a free-standing (01-12) film of 8 cation layers cut from α (corundum, R-3c) Al2O3, indexed on a 4.8 × 4.8 × 13.0 Å cell, with 1 × (O replaced by 2 Cl) on each face per 24 Å² cell; r2SCAN+rVV10 (remark: not checked against measurements); diagonal component of the surface stress tensor along the 4.75 Å cell edge (tension positive) 0.97 N/m; surface stress perpendicular to the 4.75 Å cell edge (tensile positive) 0.31 N/m; shear surface stress abs(f12) (axis 1 along the 4.75 Å lattice vector) 0.02 N/m